DFT results

r2SCAN on HSE06 geometries run on monoclinic ZrO2 in P21/c, Pt on Zr's site, charge +1, spin 1/2, about C1 symmetry, nucleus: Zr with 7 O at 2.04 to 2.34 Å, 2.34 Å from the atom with the most spin (remark: not checked against measurements) finished: ⁹¹Zr quadrupole coupling constant C_Q = -39.3 MHz